Computed values

SrBa$_{2}$TeO$_{6}$ in R-3 was studied in DFT (r2SCAN) (remark: doubtful: it includes the strain energy of another functional's geometry), where its formation energy equals -2.62 eV per atom.
Within DFT (r2SCAN), the beryllium zinc telluride BeZn$_{4}$Te$_{5}$ in R3m is found to have a formation energy of -0.53 eV per atom.
BaGeO in R-3m was studied in DFT (r2SCAN), where its formation energy equals -1.56 eV per atom.
Within DFT (r2SCAN), the titanium vanadium germanide Ti$_{2}$VGe$_{6}$ in C222 is found to have a formation energy of -0.30 eV per atom.
Ti$_{4}$S$_{5}$O in C2 was studied in DFT (r2SCAN), where its formation energy equals -1.76 eV per atom.
Within DFT (PBEsol), ScHfGa6 in P4/mmm is found to have a formation energy of -0.49 eV per atom.
the Nb-Mo compound Nb$_{3}$Mo$_{4}$ in R-3m was studied in SCAN (remark: doubtful: it includes the strain energy of another functional's geometry), where its formation energy equals -0.12 eV per atom.
the tin cadmium selenide SnCd$_{4}$Se$_{5}$ in I-4 was studied in r²SCAN+SOC, where its formation energy equals -0.61 eV per atom.
the Ti-Nb-Cu-Al compound TiNbCu$_{4}$Al$_{2}$ in Pmm2 was studied in DFT (r2SCAN), where its formation energy equals -0.14 eV per atom.
Mg2Ge4TeS2Se3 in Cm was studied in DFT (LDA) (remark: doubtful: it includes the strain energy of another functional's geometry), where its formation energy equals -0.55 eV per atom.
Within hybrid DFT (HSE06), the Co-Pt compound Co$_{5}$Pt in Cmmm is found to have a formation energy of -0.30 eV per atom.
Within DFT (r2SCAN), W2IrCo in P4/mmm is found to have a formation energy of -0.03 eV per atom.
Within hybrid DFT (HSE06), the Ba-Sr-Ca-Mg compound Ba$_{2}$SrCa$_{3}$Mg$_{6}$ in C2/m is found to have a formation energy of -0.03 eV per atom.
the La-Y-Cu compound LaY$_{2}$Cu in P4mm was studied in SevenNet-l3i5 (machine-learned potential), where its formation energy equals -0.11 eV per atom.
Within PET-OMat-S (machine-learned potential), the barium rhodium cobalt phosphide BaRhCoP$_{2}$ in I-4m2 is found to have a formation energy of -0.89 eV per atom.
Within r²SCAN-L, the lanthanum nickel germanide La$_{2}$Ni$_{3}$Ge in P-6m2 is found to have a formation energy of -0.54 eV per atom.
the Ti-Ag-Au compound Ti$_{2}$AgAu$_{5}$ in Cmmm was studied in hybrid DFT (HSE06), where its formation energy equals -0.22 eV per atom.
Within MACE-MPA-0+D3(BJ) (machine-learned potential), SrSbNO2 in Ima2 is found to have a formation energy of -1.57 eV per atom.
Au4SnSb in C2/m was studied in DFT (PBEsol), where its formation energy equals -0.02 eV per atom.
ZnCd$_{4}$Se$_{2}$Te$_{3}$ in Imm2 was studied in PET-OMat-S (machine-learned potential), where its formation energy equals -0.52 eV per atom.
Within DFT (r2SCAN), Ti3Cu4Sn2 in P-62m is found to have a formation energy of -0.14 eV per atom.
MnBa$_{2}$TeO$_{6}$ in Fm-3m was studied in DFT (PBEsol) (remark: not the ground state), where its formation energy equals -2.08 eV per atom.
Zr$_{2}$SiGeO$_{8}$ in I-4 was studied in MS2 (remark: doubtful: it includes the strain energy of another functional's geometry), where its formation energy equals -2.88 eV per atom.
Within r²SCAN+D3(BJ), orthorhombic Sr2OIBr in Ima2, orthorhombic (remark: doubtful: it includes the strain energy of another functional's geometry) is found to have a formation energy of -2.70 eV per atom.